DFT results

- Si4GeCSn2 (Cm): r²SCAN minimum first-shell coordination distance d_min of C 1.932 Å, distance from carbon to the furthest atom in its first coordination sphere 1.963 Å
- Pb2CGe (#8): PBEsol minimum first-shell coordination distance d_min of C 2.243 Å, distance from carbon to the furthest atom in its first coordination sphere 2.341 Å